Simulation summary

Q: What does r²SCAN on r²SCAN+rVV10 geometries give for a C atom (bonded to H, 2 C and Pt, and to Al of the surface) of intact adsorbed Pt(MeCp)Me3 on amorphous Al2O3 with 7.2 F per nm² (coverage 0.90 per nm²) (remark: one small patch, and a learned potential made the glass; the surface is metastable, as it has a lower form)?
A: The ground-state QTAIM charge of C is -0.42 e, the Bader charge of C with the core hole (hole charge included) is -1.33 e and the increase in the adsorbate's Bader electron population with the core hole (an overestimate of the charge transfer) is 0.09.

Task: estimate the transition-state theory on r²SCAN+rVV10 result for a single Bi atom adsorbed on Mo(211) (remark: this method missed its lab check on barriers; the slab's magnetism may be an artefact; the prefactor is assumed, and may be tenfold off).
Answer: surface exchange rate per path for the adatom at 25 °C 3.3e-18 s⁻¹, surface exchange rate per path for the adatom at 100 °C 2.9e-12 s⁻¹, surface exchange rate per path for the adatom at 250 °C 1.7e-05 s⁻¹ and surface exchange rate per path for the adatom at 400 °C 0.098 s⁻¹

Task: estimate the collision-limit rate theory on PW6B95-D3(BJ)//ωB97X-D3(BJ) result for the vapor-phase ligand metathesis of Ti(CH₃)₂F₂ with Al(CH₃)₃ giving Ti(CH₃)₃F and Al(CH₃)₂F (remark: not checked against measurements; no saddle was found, and the real rate may be far lower).
Answer: decadic logarithm of an upper limit on the reaction rate constant in cm³ per molecule per second at 100 °C in the high-pressure limit -11.4, decadic logarithm of an upper limit on the reaction rate constant in cm³ per molecule per second at 200 °C in the high-pressure limit -10.8, decadic logarithm of an upper limit on the reaction rate constant in cm³ per molecule per second at 300 °C in the high-pressure limit -10.4 and decadic logarithm of an upper limit on the reaction rate constant in cm³ per molecule per second at 400 °C in the high-pressure limit -10.2

Task: estimate the r2SCAN result for the complex formed by an Y dopant on a Zr site and an Y dopant on a Hf site in HZO (HfZrO₄) (space group Pc) (defect with net charge 0 in the polar orthorhombic polymorph, (001) planes occupied alternately by hafnium and zirconium) (remark: such values missed their lab check).
Answer: initial-state chemical shift of the oxygen 1s binding energy for one atom 1.2 Å from the centre of the defect, referenced to the perfect lattice -0.36 eV, initial-state chemical shift of the oxygen 1s binding energy for one atom 1.8 Å from the centre of the defect, referenced to the perfect lattice -0.30 eV, initial-state chemical shift of the oxygen 1s binding energy for one atom 2.4 Å from the centre of the defect, referenced to the perfect lattice -0.30 eV, oxygen 1s initial-state core-level shift (CLS) in binding energy with respect to the pristine crystal, for the one atom with the lower value among 2 inequivalent types 2.8 Å from the center of the defect -0.26 eV, initial-state ΔEB(O 1s) w.r.t. perfect crystal (one atom at r = 2.8 Å from defect center, higher-valued of 2 site types at this r) -0.10 eV and initial-state chemical shift of the oxygen 1s binding energy for one atom 2.9 Å from the centre of the defect, referenced to the perfect lattice -0.33 eV

Q: What does HSE06 on r²SCAN geometries give for an O atom (bonded to 2 In, 1 Ga and 1 Zn; 3.33 Å from the defect) at interstitial H (charge +1; as a hydroxyl; nearest metals Zn at 2.4 Å, In at 2.5 Å, Zn at 2.7 Å, In at 2.8 Å and Ga at 2.8 Å) in amorphous In-Ga-Zn oxide (In:Ga:Zn = 3:1:2) (remark: such values missed their lab check; a learned potential made the glass; the sign means little, as η is near 1)?
A: The ¹⁷O quadrupole coupling C_Q (eQV_zz/h) is -1.02 MHz.

Task: estimate the HSE06 result for the complex formed by a N-site vacancy and a Sc dopant on an Al site in wurtzite aluminum nitride (charge 0, spin 1/2, about Cs symmetry, nucleus: N with 4 Al at 1.87 to 1.89 Å, 3.62 Å from the atom with the most spin, mean of 2 alike).
Answer: ¹⁴N isotropic hyperfine coupling constant 19.9 MHz, nitrogen-14 anisotropic hyperfine parameter (A∥ − a)/2 2.33 MHz, quadrupolar coupling constant CQ for nitrogen-14 -0.16 MHz, EFG asymmetry (Vxx − Vyy)/Vzz 0.59, atomic spin population (Voronoi partitioning) 0.053 electrons and l = 0 projected spin population in the atom's PAW sphere 0.007 electrons

Task: estimate the r2SCAN result for an O atom (bonded to 3 In and 1 Zn; 3.52 Å from the defect) at two interstitial H from a split H2 (charge 0; as one H on metal and a hydroxyl; the metals nearest to either H are Zn at 1.7 Å, Zn at 2.0 Å, In at 2.5 Å, In at 2.6 Å and In at 2.6 Å) in amorphous In-Ga-Zn-O (In:Ga:Zn = 5:1:3) (remark: not checked against measurements; a learned potential made the glass; with the core hole its sign may differ).
Answer: initial-state O 1s core-level shift (CLS) from the mean O binding energy in the defect-free film 0.42 eV and initial-state chemical shift of the O 1s XPS binding energy from the same atom's defect-free value 0.06 eV

Q: What does HSE06 give for a Si dangling bond (backed by three O) with added F near the interface of SiO2 on Si0.5Ge0.5(001) strained to Si (at a depth of 3.2 Å in amorphous SiO₂ from interface 2) (remark: one site in one model; the site was built around H, so may be tight; a lower structure may be missing; not checked against measurements)?
A: The F dissociation energy to an interstitial site 5.3 Å into a-SiO₂, EF at the Si₀.₅Ge₀.₅ VBM (positive if bound) is 4.00 eV, the Eb,F (positive if bound) w.r.t. interstitial F 5.3 Å into amorphous SiO₂ at EF = Si₀.₅Ge₀.₅ mid-gap is 3.63 eV and the F binding energy, EF at the bottom of the Si₀.₅Ge₀.₅ conduction band, reference interstitial F 5.3 Å into amorphous SiO₂, positive when bound is 3.26 eV.

Task: estimate the r2SCAN result for an In atom (bonded to 6 O; 3.95 Å from the defect) at an O vacancy holding one H (charge -1; as H on metal; the missing O was bonded to 1 In and 2 Ga; nearest metals Ga at 1.3 Å, Ga at 2.0 Å, In at 2.2 Å, Ga at 3.5 Å and Ga at 3.6 Å) in amorphous In-Ga oxide (In:Ga = 1:5) (remark: such values missed their lab check, which had only other elements; a learned potential made the glass; metals trap two of the electrons, and in HSE06 such forms are almost never as stable as charge +1).
Answer: ¹¹⁵In quadrupolar coupling constant C_Q 250 MHz and electric-field-gradient (EFG) asymmetry η 0.73

Q: What does HSE06 on r²SCAN geometries give for an O atom (bonded to 4 In at 2.13 to 2.41 Å) in amorphous In-Zn oxide (In:Zn = 5:1) (defect-free, quenched sample 4) (remark: such values missed their lab check; a learned potential made the glass)?
A: The ¹⁷O quadrupole coupling C_Q (eQV_zz/h) is -3.53 MHz.

Q: What does r²SCAN on HSE06 geometries give for the complex formed by the C self-interstitial and a C antisite on the Si site in 4H-silicon carbide (space group P6₃mc) (4H polytype, charge -1, spin 1/2, on the quasi-cubic site of Si, about Cs symmetry, nucleus: Si with 4 C at 1.83 to 1.89 Å, 2.67 Å from the atom with the most spin, mean of 2 alike) (remark: the isotropic part lacks core polarization)?
A: The ²⁹Si isotropic hyperfine coupling constant is -61.2 MHz and the ²⁹Si anisotropic HFCC A_aniso (A∥ = A_iso + 2A_aniso) is -4.14 MHz.

Q: What does a mean-field microkinetic model on rev-vdW-DF2 (worse than guessing on published processes) give for thermal ALD of HfSi on Si-terminated HfSi(210) (axes b < c < a) from HfCp2Cl2, then SiH3CH3 (doses: 10 Pa for 2 s then 100 Pa for 10 s, with 5 s purges) (remark: this model missed its lab check; the model has no sink for the precursor's carbon, so any that stays limits growth; no growth of HfSi, with solid SiC favoured; that may be false, as this functional puts deposition too far uphill)?
A: The net GPC (Hf, 400 °C) is 0.00 atoms/nm² and the net GPC (Si, 400 °C) is 0.00 atoms/nm².

Task: estimate the RPBE on rescaled PBEsol geometries result for a free-standing 0.79 nm thick (0001) film of hexagonal cobalt (Co) (space group P6₃/mmc) (4 layers of atoms, upper face decorated with ordered oxygen adatoms at an areal density of 9.6 nm⁻²) (remark: not checked against measurements).
Answer: oxygen adsorption energy ΔE_ads per adatom (referenced to ½ O₂, negative if favorable, without zero-point correction) -1.95 eV

Task: estimate the r2SCAN result for cubic platinum (Pt) (space group Fm3̄m) (under (110)[11̄0] shear, all other stress components relaxed) (remark: a lower, probably false magnetic state was set aside).
Answer: E_strain at shear strain γ = 1.4% 0.4 meV/atom and E_strain at shear strain γ = 3.5% 2.4 meV/atom

Q: What does r2SCAN give for a Si vacancy near the interface of Si2N2O on Si(001) (3.5 Å into the Si from interface 1) (remark: one site in one model; a nearby site is lower; a lower state of another sort isn't counted; a broken-symmetry spin state; the same calculation in HSE06 missed its lab check)?
A: The thermodynamic charge-state transition energy (0/-1) from the top of the silicon valence band is 0.53 eV.

Q: What does r²SCAN on HSE06 geometries give for Al on Ge's site next to interstitial H in α-quartz GeO2 (space group P3121) (charge +1, spin 1/2, about C1 symmetry, nucleus: O with 1 Al at 1.82 Å and 1 Ge at 1.83 Å, with the most spin) (remark: HSE06, which gave the structure, may spread the hole too far; in a test radical the isotropic part was over 25% off the all-electron value)?
A: The isotropic ¹⁷O HFCC is -77.5 MHz and the anisotropic ¹⁷O hyperfine coupling constant b (A∥ = a + 2b) is -98.7 MHz.

Task: estimate the TASK on r²SCAN+rVV10 geometries result for 2H-WSe2 (P63/mmc) with Zr on 4.17% of the W sites (6.7×10²⁰ cm⁻³) (bulk layered crystal, periodic array of neutral dopants, at the undoped r2SCAN+rVV10 lattice, no spin-orbit coupling) (remark: not checked against measurements; its carriers are neither clearly free nor bound).
Answer: shift of the lowest split CBM level upon doping -0.025 eV, unfolded spectral weight of the lowest component of the split conduction band minimum 32 %, doping-induced shift of the second-lowest level of the split conduction band edge 0.072 eV and spectral weight of the second-lowest level of the split conduction band edge 62 %

Q: What does binary-encounter-Bethe (BEB) theory on G0W0 levels//ωB97X-D3(BJ) give for gaseous ZnMe2(OMe2) (name: (dimethyl ether)dimethylzinc) (remark: not checked against measurements)?
A: The peak position of the electron-impact ionization cross section is 80 eV.

Q: What does ωB97M-V/SMD//B3LYP-D4 give for the aqueous cleavage of the Si-H bond of Si(OSiH3)(SiH3)2-H (a cluster model of silicon's native oxide) by OH⁻ with N(CH3)4⁺ (3 further explicit waters, etchant at 1 mol/L, its parts already together, associative path) (remark: this method missed its lab check; in ωB97M-V/SMD it lies below a neighboring minimum, so is no barrier from that side)?
A: The relative Gibbs energy of the third transition state (hydrogen transfer, 25 °C, separated reactants = 0) is 15.7 kJ mol⁻¹.

Q: What does HSE06 give for an H interstitial defect near the HfO₂–GaN(0001) interface (HfO₂ on N-face GaN(0001̄), interface 2, 0.1 Å deep in the GaN, 1 N neighbours for q = +1, 2 Hf for q = -1) (remark: one site in one model; the H stays a proton, with its electrons on the stack's own atoms; this method missed its lab check)?
A: The effective correlation energy U for defect charge q = 0 is -1.83 eV.

Task: estimate the HSE06-D3(BJ)//r²SCAN+rVV10 result for the etch step *PH2 + *PH → *P + PH3(g) (PH3 forming from PH2 and a neighbouring PH; once the site has reacted with 3 HBr) on pristine InP(110) surface (in-plane supercell area: 1.47 nm2) (remark: not checked against measurements; a better way to the gas may need less; other bonds change too; the reference surface relaxed to a lower form).
Answer: desorption energy (E_des) of the gas-phase product 1.26 eV

Q: What does ωB97M-V//ωB97X-D3(BJ) give for dissociative ionization of gaseous La(OAc)₃ to La(OAc)₂⁺ + OAc + 2e⁻ by electron impact (remark: not checked against measurements)?
A: The thermodynamic threshold energy at 0 K is 10.92 eV.

Task: estimate the r2SCAN result for vacancy-mediated Ga diffusion in tetragonal iridium dioxide (IrO₂) (space group P4₂/mnm) (Ir-substitutional, in a pair with V_Ir, rich limits at Δμi = 0 or zero vacancy formation energy, whichever is reached first, without other compounds) (remark: this method missed its lab check; diffusion in real samples may be far faster).
Answer: activation energy for diffusion including vacancy formation in the iridium-rich limit 8.70 eV and activation energy for diffusion including vacancy formation in the oxygen-rich limit 5.84 eV

Task: estimate the PBEsol result for Zn_4 supported on CH₃-passivated Si(111), every top-layer Si atom capped by a single CH₃ (lowest-energy structure found, unreacted with the surface) (remark: the same calculation in r2SCAN+rVV10 missed its lab check).
Answer: −E_form per atom of the adsorbed cluster, relative to isolated adatoms (positive = stable) 0.37 eV, energy per metal atom referenced to the bulk phase of the metal 1.17 eV, binding energy per atom relative to free atoms (positive = bound) 0.41 eV and energy to split into supported clusters of 2 and 2 atoms 1.20 eV

Task: estimate the HSE06 on r²SCAN+rVV10 geometries result for wurtzite-structure ZnO containing 16.7 at.% sodium and 16.7 at.% yttrium relative to total cations (zero stress, single Zn₃₂Na₈Y₈O₄₈ SQS, homogeneous polarization switching via the nonpolar h-BN-like phase).
Answer: computed band gap (at the transition state) 2.95 eV

Q: What does G0W0@ωB97X-D3(BJ)//ωB97X-D3(BJ) give for gaseous BMe(NMe3) (name: methyl(trimethylamine)boron)?
A: The negative of the energy of occupied level 7 relative to vacuum, counted from the highest, degenerate levels grouped is 15.3 eV, the negative of the energy of occupied level 8 relative to vacuum, counted from the highest, degenerate levels grouped is 17.0 eV and the negative of the energy of occupied level 9 relative to vacuum, counted from the highest, degenerate levels grouped is 17.9 eV.

Task: estimate the RPBE on rescaled PBEsol geometries result for the step along [3-31] on the (110) surface of molybdenum disilicide (MoSi₂) (C11b structure, unreconstructed, monolayer-high step) (remark: not checked against measurements; fitted to a few narrow terraces).
Answer: step-step interaction coefficient A (energy per unit length A/w², terrace width w) 385 meV Å

Task: estimate the ωB97M-V//ωB97X-D3(BJ) result for the gas-phase dissociation SeCl(OSiMe3)⁻ → Se(OSiMe3)⁻ + Cl (remark: not checked against measurements).
Answer: dissociation energy at 0 K 2.44 eV

Q: What does CCSD(T)//ωB97X-D3(BJ) give for the gas-phase dissociation GaCpMe2 → GaCpMe + CH3 (remark: not checked against measurements)?
A: The BDE(0 K) is 3.15 eV.

Q: What does ωB97M-V/SMD//B3LYP-D4 give for the aqueous cleavage of the Zr-O bond of Zr(OH)3-OZr(OH)3 (a cluster model of ZrO2) by two HF (3 further explicit waters, etchant at 1 mol/L, its parts already together, a path on which the metal first binds the new group) (remark: this method missed its lab check; includes the metal's uptake of water; the metal may hold too few waters; forms with a further bridge, which can be much lower, were left out)?
A: The ΔG_TS4 relative to the sum of the isolated reactants (transfer of 2 H, T = 25 °C) is -128.3 kJ mol⁻¹, the Gibbs energy of the fourth intermediate relative to the separated reactants, with the bond whole and a new group other than water on the metal, 25 °C is -140.2 kJ mol⁻¹, the G_rel of the 5th TS (Zr-O bond scission, T = 25 °C, referenced to separated reactants) is -132.9 kJ mol⁻¹ and the free energy of the product complex with respect to the isolated reactants at 25 °C is -163.6 kJ mol⁻¹.

Q: What does HSE06 on r²SCAN geometries give for an ordered alloy with Be on 1 of 16 Ge sites in Ge (space group Fd-3m) (neutral Ge15Be cell of symmetry R3m, in tension along [111], other stresses relaxed) (remark: on a coarse k-mesh that may miss the band edges)?
A: The HOMO–LUMO gap at the maximum r2SCAN stress (zero if the dopant introduces carriers) is 0.00 eV.

Task: estimate the r²SCAN+rVV10 result for the etch step (*NH)Si(CH3)3 + HF(g) + H2O(g) → *NH2 + H2O(g) + SiF(CH3)3(g) (HF breaking the last Si-N back bond, with H2O as the proton's relay) on low-cristobalite SiO₂(101) carrying 4.9 single silanol (≡Si–OH) sites per nm² (lateral cell size: 1.63 nm²) (remark: not checked against measurements; a proton is already shared or passed in the adsorbed state).
Answer: energy of co-adsorption of both molecules prior to reaction (exothermic negative) -1.64 eV